Formula  Symmetry  System  Theory  Remark  Bulk resistivity at room temperature [μΩ·cm]
NbVSi  P4/nmm  -  DFT (PBEsol)  -  22.4
RuNiCuGa  F-43m  -  DFT (PBEsol)  -  16.7
SrCa2LiN  P4/mmm  -  r2SCAN meta-GGA  -  21.3
Nb₂PtPd  I4/mmm  on the lattice of Nb2PtNi  r2SCAN meta-GGA  -  9.0
HfGaSe  P4/nmm  -  DFT (PBEsol)  -  25.6
TiCu2Al  F-43m  -  r2SCAN meta-GGA  -  30.7
LaYPtZn  Amm2  -  DFT (PBEsol)  -  59.8
Si₃C  Pmn2₁  -1% biaxial strain in the (100) plane  DFT (PBEsol)  doubtful  99.7
Y₃C₂  P3̄m1  -  DFT (PBEsol)  -  47.0
TiZrGe  Ima2  -  DFT (PBEsol)  -  27.9
Ir₇Rh  Fm3̄m  -  DFT (PBEsol)  -  5.0
Ni5InP  P4/mmm  -  r2SCAN meta-GGA  -  11.4